First-principles data

MgLu<sub>3</sub>O (Pm-3m, no. 221)
functional: r²SCAN
average DOS within approximately ±0.2 eV of the Fermi level: 0.472 states/eV per atom
isotropically averaged Drude plasma energy: 3.415 eV
product of resistivity and electron mean free path, averaged over directions: 18.80 10⁻¹⁶ Ω m²

Y<sub>3</sub>AuAl<sub>3</sub>Si<sub>2</sub> (P-62m, no. 189)
functional: HSE06
average DOS within approximately ±0.2 eV of the Fermi level: 0.419 states/eV per atom
G<sub>VRH</sub>: 55.02 GPa
isotropic Young's modulus in the Voigt–Reuss–Hill (VRH) scheme: 137.9 GPa
second-order elastic constant C<sub>11</sub>: 141.5 GPa
second-order elastic constant C<sub>12</sub>: 71.50 GPa
second-order elastic constant C<sub>13</sub>: 57.25 GPa

RuCuP (F-43m, no. 216)
functional: AM05
average DOS within approximately ±0.2 eV of the Fermi level: 0.483 states/eV per atom
average Fermi velocity: 6.183 10⁵ m/s

Sr<sub>2</sub>ZnCd<sub>3</sub>Ge<sub>2</sub>Si<sub>2</sub> (C2, no. 5)
functional: r2SCAN+SOC
average DOS within approximately ±0.2 eV of the Fermi level: 0.207 states/eV per atom

MgLaMn<sub>2</sub>Al (I-4m2, no. 119)
functional: HSEsol
remark: doubtful: it relaxed to a cell whose proportions differ from the given one's by over 8%
average DOS within approximately ±0.2 eV of the Fermi level: 0.501 states/eV per atom
spin polarization near the Fermi level: 19.88 %
largest local spin magnetic moment μ<sub>spin</sub>: 4.509 μ_B

Ca<sub>2</sub>Rh<sub>3</sub>As (R-3m, no. 166)
functional: WC
average DOS within approximately ±0.2 eV of the Fermi level: 0.535 states/eV per atom

Ti2NiAl3 (R-3m)
functional: GGA-PBEsol
average DOS within approximately ±0.2 eV of the Fermi level: 1.062 states/eV per atom
G<sub>VRH</sub>: 96.49 GPa
isotropic Young's modulus in the Voigt–Reuss–Hill (VRH) scheme: 234.5 GPa
second-order elastic constant C<sub>11</sub>: 264.7 GPa
second-order elastic constant C<sub>12</sub>: 58.15 GPa
second-order elastic constant C<sub>13</sub>: 79.47 GPa

WCu (P6<sub>3</sub>/mmc, no. 194), fixed NbCu cell
functional: HSE06
average DOS within approximately ±0.2 eV of the Fermi level: 0.941 states/eV per atom
average Fermi velocity: 3.289 10⁵ m/s